DFT results

[r2SCAN] CdZn4Se5 [I-4]: volume per atom = 24 Å3/atom